Calculated properties

paralstonite barium calcium carbonate; r²SCAN (remark: signs depend on the cell's orientation); e11 component of the piezoelectric stress tensor: -0.02 C m⁻²; e14 component of the piezoelectric stress tensor: 0.00 C m⁻²
tetragonal gallium(II) oxide (GaO) in P41212; r²SCAN (remark: signs depend on the cell's orientation); e14 component of the piezoelectric stress tensor: -0.11 C m⁻²
monoclinic Ga3AsTeSe2 in Cm; r2SCAN+rVV10 and r2SCAN (remark: signs depend on the cell's orientation); e11 component of the piezoelectric stress tensor: 0.07 C m⁻²; e12 component of the piezoelectric stress tensor: 0.09 C m⁻²; e13 component of the piezoelectric stress tensor: 0.00 C m⁻²; e15 component of the piezoelectric stress tensor: 0.13 C m⁻²; e24 component of the piezoelectric stress tensor: 0.16 C m⁻²; e26 component of the piezoelectric stress tensor: 0.11 C m⁻²
orthorhombic calcium pyroniobate (Ca2Nb2O7) in Cmc21; r²SCAN (remark: signs depend on the cell's orientation); e15 component of the piezoelectric stress tensor: -0.84 C m⁻²; e24 component of the piezoelectric stress tensor: 2.25 C m⁻²; e31 component of the piezoelectric stress tensor: 0.86 C m⁻²; e32 component of the piezoelectric stress tensor: 0.38 C m⁻²; e33 component of the piezoelectric stress tensor: -2.19 C m⁻²
triclinic In2ZnTe3Se in P1; r2SCAN+rVV10 and r2SCAN (remark: signs depend on the cell's orientation); e31 component of the piezoelectric stress tensor: -0.04 C m⁻²; e32 component of the piezoelectric stress tensor: 0.03 C m⁻²; e33 component of the piezoelectric stress tensor: 0.02 C m⁻²; e34 component of the piezoelectric stress tensor: -0.01 C m⁻²; e35 component of the piezoelectric stress tensor: -0.01 C m⁻²; e36 component of the piezoelectric stress tensor: -0.16 C m⁻²
rhombohedral Ga3O7As in R3m; r²SCAN (remark: signs depend on the cell's orientation); e15 component of the piezoelectric stress tensor: 0.27 C m⁻²; e22 component of the piezoelectric stress tensor: 0.44 C m⁻²; e31 component of the piezoelectric stress tensor: 0.36 C m⁻²; e33 component of the piezoelectric stress tensor: 0.70 C m⁻²
monoclinic V2ZrO6 in Cm; r2SCAN+U and HSE06 (remark: signs depend on the cell's orientation); e11 component of the piezoelectric stress tensor: -0.27 C m⁻²; e12 component of the piezoelectric stress tensor: 0.42 C m⁻²; e13 component of the piezoelectric stress tensor: 0.19 C m⁻²; e15 component of the piezoelectric stress tensor: 0.78 C m⁻²; e24 component of the piezoelectric stress tensor: 1.15 C m⁻²; e26 component of the piezoelectric stress tensor: 0.48 C m⁻²
trigonal CoZn4O5 in P3m1; r2SCAN+U and PBEsol+U (remark: signs depend on the cell's orientation); e15 component of the piezoelectric stress tensor: -0.46 C m⁻²; e22 component of the piezoelectric stress tensor: 0.05 C m⁻²; e31 component of the piezoelectric stress tensor: -0.59 C m⁻²; e33 component of the piezoelectric stress tensor: 1.20 C m⁻²
monoclinic PrKSiS4 in P21; r2SCAN+rVV10 and r2SCAN (remark: signs depend on the cell's orientation); e14 component of the piezoelectric stress tensor: -0.01 C m⁻²; e16 component of the piezoelectric stress tensor: -0.05 C m⁻²; e21 component of the piezoelectric stress tensor: 0.17 C m⁻²; e22 component of the piezoelectric stress tensor: 0.77 C m⁻²; e23 component of the piezoelectric stress tensor: -0.04 C m⁻²; e25 component of the piezoelectric stress tensor: -0.02 C m⁻²
alpha-lead(II) orthovanadate; r²SCAN (remark: signs depend on the cell's orientation); e14 component of the piezoelectric stress tensor: 0.42 C m⁻²; e16 component of the piezoelectric stress tensor: -0.84 C m⁻²; e21 component of the piezoelectric stress tensor: -1.51 C m⁻²; e22 component of the piezoelectric stress tensor: -1.72 C m⁻²; e23 component of the piezoelectric stress tensor: -0.48 C m⁻²; e25 component of the piezoelectric stress tensor: -0.23 C m⁻²
triclinic GaZn3AgS5 in P1; r²SCAN (remark: signs depend on the cell's orientation); e21 component of the piezoelectric stress tensor: 0.01 C m⁻²; e22 component of the piezoelectric stress tensor: 0.00 C m⁻²; e23 component of the piezoelectric stress tensor: 0.00 C m⁻²; e24 component of the piezoelectric stress tensor: -0.01 C m⁻²; e25 component of the piezoelectric stress tensor: 0.00 C m⁻²; e26 component of the piezoelectric stress tensor: 0.11 C m⁻²
monoclinic V3SnO9 in Cc; r2SCAN+U and HSE06 (remark: signs depend on the cell's orientation); e11 component of the piezoelectric stress tensor: -0.11 C m⁻²; e12 component of the piezoelectric stress tensor: -0.03 C m⁻²; e13 component of the piezoelectric stress tensor: -0.03 C m⁻²; e15 component of the piezoelectric stress tensor: -0.01 C m⁻²; e24 component of the piezoelectric stress tensor: 0.00 C m⁻²; e26 component of the piezoelectric stress tensor: 0.03 C m⁻²
orthorhombic CdMgTe2 in Amm2; r2SCAN+rVV10 and r2SCAN (remark: signs depend on the cell's orientation); e15 component of the piezoelectric stress tensor: 0.04 C m⁻²; e24 component of the piezoelectric stress tensor: -0.05 C m⁻²; e31 component of the piezoelectric stress tensor: 0.04 C m⁻²; e32 component of the piezoelectric stress tensor: -0.03 C m⁻²; e33 component of the piezoelectric stress tensor: 0.00 C m⁻²
kaolinite (Al2Si2O9H4); r2SCAN+rVV10 and r2SCAN (remark: signs depend on the cell's orientation); e11 component of the piezoelectric stress tensor: -0.19 C m⁻²; e12 component of the piezoelectric stress tensor: 0.19 C m⁻²; e13 component of the piezoelectric stress tensor: -0.03 C m⁻²; e14 component of the piezoelectric stress tensor: 0.01 C m⁻²; e15 component of the piezoelectric stress tensor: 0.09 C m⁻²; e16 component of the piezoelectric stress tensor: 0.05 C m⁻²
triclinic MnMg2SbO6 in P1; r2SCAN+U and HSE06 (remark: signs depend on the cell's orientation); e31 component of the piezoelectric stress tensor: 0.31 C m⁻²; e32 component of the piezoelectric stress tensor: 0.33 C m⁻²; e33 component of the piezoelectric stress tensor: -0.32 C m⁻²; e34 component of the piezoelectric stress tensor: -0.40 C m⁻²; e35 component of the piezoelectric stress tensor: 0.12 C m⁻²; e36 component of the piezoelectric stress tensor: -0.01 C m⁻²
germanium-III; r²SCAN (remark: signs depend on the cell's orientation); e14 component of the piezoelectric stress tensor: -0.20 C m⁻²
K2Te2 in P-62m; r2SCAN+rVV10 and r2SCAN (remark: signs depend on the cell's orientation); e11 component of the piezoelectric stress tensor: -0.02 C m⁻²
tetragonal silver tetraiodomercurate(II) (Ag2HgI4) in P-42m; r2SCAN+rVV10 and r2SCAN (remark: signs depend on the cell's orientation); e14 component of the piezoelectric stress tensor: -0.34 C m⁻²; e36 component of the piezoelectric stress tensor: -0.33 C m⁻²
chalcopyrite AlGaN2; r²SCAN (remark: signs depend on the cell's orientation); e14 component of the piezoelectric stress tensor: 0.44 C m⁻²; e36 component of the piezoelectric stress tensor: 0.41 C m⁻²
tetragonal dimagnesium silicate (Mg2SiO4) in I-42d; r²SCAN (remark: signs depend on the cell's orientation); e14 component of the piezoelectric stress tensor: 0.62 C m⁻²; e36 component of the piezoelectric stress tensor: 1.09 C m⁻²
trigonal Cd3Te2S in P3m1; r2SCAN+rVV10 and r2SCAN (remark: signs depend on the cell's orientation); e15 component of the piezoelectric stress tensor: 0.07 C m⁻²; e22 component of the piezoelectric stress tensor: 0.09 C m⁻²; e31 component of the piezoelectric stress tensor: 0.02 C m⁻²; e33 component of the piezoelectric stress tensor: -0.24 C m⁻²
Ag2ScAlTe4 in I-4; r2SCAN+rVV10 and r2SCAN (remark: signs depend on the cell's orientation); e14 component of the piezoelectric stress tensor: 0.06 C m⁻²; e15 component of the piezoelectric stress tensor: -0.04 C m⁻²; e31 component of the piezoelectric stress tensor: -0.06 C m⁻²; e36 component of the piezoelectric stress tensor: -0.03 C m⁻²
orthorhombic silver aluminum oxide; r²SCAN (remark: signs depend on the cell's orientation); e15 component of the piezoelectric stress tensor: -0.06 C m⁻²; e24 component of the piezoelectric stress tensor: -0.42 C m⁻²; e31 component of the piezoelectric stress tensor: -0.30 C m⁻²; e32 component of the piezoelectric stress tensor: -0.30 C m⁻²; e33 component of the piezoelectric stress tensor: 0.58 C m⁻²
rhombohedral LaCaNS in R3m; r²SCAN (remark: signs depend on the cell's orientation); e15 component of the piezoelectric stress tensor: -1.01 C m⁻²; e22 component of the piezoelectric stress tensor: 0.69 C m⁻²; e31 component of the piezoelectric stress tensor: -0.47 C m⁻²; e33 component of the piezoelectric stress tensor: -0.23 C m⁻²